transition-state theory on optB88-vdW//r²SCAN+rVV10 run on bare tungsten(110), reaction [C6H5S]* + HfCl4 → Cl* + [C6H5S]HfCl3* at a full inhibitor layer of benzenethiol (bound by PhSH → C6H5S* + ½ H2; 2.0 per nm²), less one molecule per cell,, A = 1.48 nm², P = 10 Pa (remark: not checked against measurements; a higher saddle may lie on the way; the product can fall back, so it assumes a further step that takes 1 s; with estimated vibrations) finished: common logarithm of the net per-site reaction rate in s⁻¹ at 150 °C, competition from other reactions ignored = -8.6, common logarithm of the net per-site reaction rate in s⁻¹ at 250 °C, competition from other reactions ignored = -6.9, common logarithm of the net per-site reaction rate in s⁻¹ at 350 °C, competition from other reactions ignored = -5.8